According to rev-vdW-DF2, the reaction Si(CH3)2(OH)* → Si(CH3)(OH)* + CH3* on W(110) has a Si-C bond length in the transition state (breaking bond) of 2.32 Å, an abs(ν_imag) at the TS, rigid slab of 264 cm⁻¹, a net Bader charge on the adsorbate in the activated complex of -0.44 e and an E_ZPE(TS) − E_ZPE(IS) of -0.04 eV.
At the rev-vdW-DF2 level, the reaction cyclo[CH(SiH3)CHCHCHCH]* → (Cp)* + SiH3* on Ni/Si-terminated NiSi(111) (remark: a much lower path may exist; the saddle is mainly another motion than the bond's breaking) shows a Si-C bond length in the transition state (breaking bond) of 2.32 Å, an abs(ν_imag) at the TS, rigid slab of 145 cm⁻¹, a net Bader charge on the adsorbate in the activated complex of -0.44 e and an E_ZPE(TS) − E_ZPE(IS) of -0.05 eV.
According to rev-vdW-DF2, cleavage of adsorbed cyclo[CH(SiH)CHCHCHCH] into adsorbed cyclopentadienyl and adsorbed SiH on the Si-terminated CoSi2(111) surface (remark: the barrier may be too low, as DFT didn't follow the whole path) has a Si-C bond length in the transition state (breaking bond) of 2.91 Å, an abs(ν_imag) at the TS, rigid slab of 97 cm⁻¹, a net Bader charge on the adsorbate in the activated complex of -0.54 e and an E_ZPE(TS) − E_ZPE(IS) of -0.05 eV.
At the rev-vdW-DF2 level, the fragmentation of the cyclic adsorbate CH(SiI)CHCHCHCH into Cp and SiI adspecies on the silicon-terminated (112) facet of tetragonal MoSi2 shows a Si-C bond length in the transition state (breaking bond) of 2.30 Å, an abs(ν_imag) at the TS, rigid slab of 202 cm⁻¹, a net Bader charge on the adsorbate in the activated complex of -1.58 e and an E_ZPE(TS) − E_ZPE(IS) of -0.08 eV.
According to rev-vdW-DF2, the reaction cyclo[CH(SiCl2)CHCHCHCH]* → (Cp)* + SiCl2* on Si-terminated Mo3Si(110) (remark: the barrier may be far too high, as the path may not begin at the reactant's lowest pose) has a Si-C bond length in the transition state (breaking bond) of 3.10 Å, an abs(ν_imag) at the TS, rigid slab of 36 cm⁻¹, a net Bader charge on the adsorbate in the activated complex of -0.65 e and an E_ZPE(TS) − E_ZPE(IS) of 0.01 eV.
According to rev-vdW-DF2, SiH3 loss from the ring (cyclo[CH(SiH3)CHCHCHCH]* → (Cp)* + SiH3*) on the Si-terminated (011) face of IrSi with axes b < a < c (remark: a much lower path may exist; it probably has a faster way to split) has a Si-C bond length in the transition state (breaking bond) of 2.23 Å, an abs(ν_imag) at the TS, rigid slab of 201 cm⁻¹, a net Bader charge on the adsorbate in the activated complex of -0.83 e and an E_ZPE(TS) − E_ZPE(IS) of -0.08 eV.
At the rev-vdW-DF2 level, cleavage of adsorbed cyclo[CH(SiCl)CHCHCHCH] into adsorbed cyclopentadienyl and adsorbed SiCl on the Si-terminated TaSi2(10-12) surface shows a Si-C bond length in the transition state (breaking bond) of 2.09 Å, an abs(ν_imag) at the TS, rigid slab of 65 cm⁻¹, a net Bader charge on the adsorbate in the activated complex of -0.88 e and an E_ZPE(TS) − E_ZPE(IS) of -0.05 eV.
According to rev-vdW-DF2, the reaction cyclo[CH(SiH2)CHCHCHCH]* → (Cp)* + SiH2* on Si-terminated ZrSi2(021) (axes c < a < b) has a Si-C bond length in the transition state (breaking bond) of 2.45 Å, an abs(ν_imag) at the TS, rigid slab of 213 cm⁻¹, a net Bader charge on the adsorbate in the activated complex of -0.79 e and an E_ZPE(TS) − E_ZPE(IS) of -0.02 eV.
At the rev-vdW-DF2 level, the dissociation of adsorbed cyclo[CH(SiI2)CHCHCHCH] into adsorbed Cp and SiI2 on the Si-terminated C49-TiSi2(021) surface (lattice parameters a < c < b) shows a Si-C bond length in the transition state (breaking bond) of 2.75 Å, an abs(ν_imag) at the TS, rigid slab of 72 cm⁻¹, a net Bader charge on the adsorbate in the activated complex of -0.63 e and an E_ZPE(TS) − E_ZPE(IS) of -0.03 eV.